Computed values

Q: What does r²SCAN give for Mg4PdGa (C2/c, No. 15)?
A: The spectral reflectance R(λ) at 450 nm is 73 %, the spectral reflectance R(λ) at 550 nm is 72 %, the spectral reflectance R(λ) at 633 nm is 74 % and the spectral reflectance R(λ) at 650 nm is 74 %.

Task: estimate the r²SCAN result for ScHfIrPd (F-43m).
Answer: spectral reflectance R(λ) at 450 nm 29 %, spectral reflectance R(λ) at 550 nm 41 %, spectral reflectance R(λ) at 633 nm 59 % and spectral reflectance R(λ) at 650 nm 61 %

Task: estimate the r²SCAN result for Ca5Zn4Sn (P4/mmm, No. 123).
Answer: spectral reflectance R(λ) at 450 nm 53 %, spectral reflectance R(λ) at 550 nm 56 %, spectral reflectance R(λ) at 633 nm 58 % and spectral reflectance R(λ) at 650 nm 59 %

Q: What does r²SCAN give for Sr2RhPt3As4 (P-4m2, No. 115)?
A: The spectral reflectance R(λ) at 450 nm is 34 %, the spectral reflectance R(λ) at 550 nm is 45 %, the spectral reflectance R(λ) at 633 nm is 55 % and the spectral reflectance R(λ) at 650 nm is 57 %.

Q: What does r²SCAN give for NbVZn4 (F-43m)?
A: The spectral reflectance R(λ) at 450 nm is 56 %, the spectral reflectance R(λ) at 550 nm is 55 %, the spectral reflectance R(λ) at 633 nm is 57 % and the spectral reflectance R(λ) at 650 nm is 57 %.

Q: What does r2SCAN+rVV10 give for C20H28AuS6 (P-1, No. 2)?
A: The spectral reflectance R(λ) at 450 nm is 14 %, the spectral reflectance R(λ) at 550 nm is 12 %, the spectral reflectance R(λ) at 633 nm is 10 % and the spectral reflectance R(λ) at 650 nm is 10 %.

Q: What does r²SCAN give for CaLa2Cu2Al7 (R-3m, No. 166)?
A: The spectral reflectance R(λ) at 450 nm is 62 %, the spectral reflectance R(λ) at 550 nm is 63 %, the spectral reflectance R(λ) at 633 nm is 64 % and the spectral reflectance R(λ) at 650 nm is 64 %.

Task: estimate the r²SCAN result for HfPtIn (P-62c, No. 190).
Answer: spectral reflectance R(λ) at 450 nm 50 %, spectral reflectance R(λ) at 550 nm 55 %, spectral reflectance R(λ) at 633 nm 54 % and spectral reflectance R(λ) at 650 nm 54 %

Q: What does r²SCAN give for Y2Pd2Cu (Immm)?
A: The spectral reflectance R(λ) at 450 nm is 46 %, the spectral reflectance R(λ) at 550 nm is 50 %, the spectral reflectance R(λ) at 633 nm is 53 % and the spectral reflectance R(λ) at 650 nm is 54 %.

Q: What does r²SCAN give for NiAuSn4 (P2_1/c, No. 14)?
A: The spectral reflectance R(λ) at 450 nm is 69 %, the spectral reflectance R(λ) at 550 nm is 69 %, the spectral reflectance R(λ) at 633 nm is 71 % and the spectral reflectance R(λ) at 650 nm is 71 %.

Task: estimate the r²SCAN result for Ag4SF4 (C2/m, No. 12).
Answer: spectral reflectance R(λ) at 450 nm 15 %, spectral reflectance R(λ) at 550 nm 18 %, spectral reflectance R(λ) at 633 nm 33 % and spectral reflectance R(λ) at 650 nm 35 %

Q: What does r²SCAN give for Y2Ga3Sn (Pmm2, No. 25)?
A: The spectral reflectance R(λ) at 450 nm is 49 %, the spectral reflectance R(λ) at 550 nm is 60 %, the spectral reflectance R(λ) at 633 nm is 64 % and the spectral reflectance R(λ) at 650 nm is 63 %.

Q: What does r2SCAN+rVV10 give for La2YBi3 (Immm)?
A: The spectral reflectance R(λ) at 450 nm is 41 %, the spectral reflectance R(λ) at 550 nm is 39 %, the spectral reflectance R(λ) at 633 nm is 39 % and the spectral reflectance R(λ) at 650 nm is 38 %.

Task: estimate the r²SCAN result for AgGa5Al4 (C2/m, No. 12).
Answer: spectral reflectance R(λ) at 450 nm 80 %, spectral reflectance R(λ) at 550 nm 80 %, spectral reflectance R(λ) at 633 nm 79 % and spectral reflectance R(λ) at 650 nm 79 %

Task: estimate the r²SCAN result for La2Cu2SnSi (P-6m2).
Answer: spectral reflectance R(λ) at 450 nm 40 %, spectral reflectance R(λ) at 550 nm 41 %, spectral reflectance R(λ) at 633 nm 46 % and spectral reflectance R(λ) at 650 nm 48 %

Q: What does r²SCAN give for SrPdAuGa2 (P4/nmm, No. 129)?
A: The spectral reflectance R(λ) at 450 nm is 57 %, the spectral reflectance R(λ) at 550 nm is 70 %, the spectral reflectance R(λ) at 633 nm is 71 % and the spectral reflectance R(λ) at 650 nm is 71 %.

Task: estimate the r²SCAN result for TiPd6Al5 (Immm, No. 71).
Answer: spectral reflectance R(λ) at 450 nm 48 %, spectral reflectance R(λ) at 550 nm 58 %, spectral reflectance R(λ) at 633 nm 64 % and spectral reflectance R(λ) at 650 nm 65 %

Q: What does r²SCAN give for Ba3Pt2Sn7 (Cmmm, No. 65)?
A: The spectral reflectance R(λ) at 450 nm is 46 %, the spectral reflectance R(λ) at 550 nm is 53 %, the spectral reflectance R(λ) at 633 nm is 58 % and the spectral reflectance R(λ) at 650 nm is 58 %.

Task: estimate the r²SCAN result for ScNbCu (P4/nmm).
Answer: spectral reflectance R(λ) at 450 nm 52 %, spectral reflectance R(λ) at 550 nm 53 %, spectral reflectance R(λ) at 633 nm 55 % and spectral reflectance R(λ) at 650 nm 55 %

Task: estimate the r²SCAN result for Y2Al3Sn4 (Cmce, No. 64).
Answer: spectral reflectance R(λ) at 450 nm 66 %, spectral reflectance R(λ) at 550 nm 65 %, spectral reflectance R(λ) at 633 nm 65 % and spectral reflectance R(λ) at 650 nm 66 %

Task: estimate the r2SCAN+rVV10 result for La4Sb2AsN2 (C2/m).
Answer: spectral reflectance R(λ) at 450 nm 31 %, spectral reflectance R(λ) at 550 nm 27 %, spectral reflectance R(λ) at 633 nm 25 % and spectral reflectance R(λ) at 650 nm 26 %

Task: estimate the r²SCAN result for Y4AgSeS2 (P2/m, No. 10).
Answer: spectral reflectance R(λ) at 450 nm 37 %, spectral reflectance R(λ) at 550 nm 47 %, spectral reflectance R(λ) at 633 nm 49 % and spectral reflectance R(λ) at 650 nm 50 %

Task: estimate the r²SCAN result for LaAu2Ge2 (P4/nmm, No. 129).
Answer: spectral reflectance R(λ) at 450 nm 54 %, spectral reflectance R(λ) at 550 nm 55 %, spectral reflectance R(λ) at 633 nm 54 % and spectral reflectance R(λ) at 650 nm 54 %

Q: What does r²SCAN give for AuZn6Ga2 (Immm, No. 71)?
A: The spectral reflectance R(λ) at 450 nm is 71 %, the spectral reflectance R(λ) at 550 nm is 67 %, the spectral reflectance R(λ) at 633 nm is 75 % and the spectral reflectance R(λ) at 650 nm is 76 %.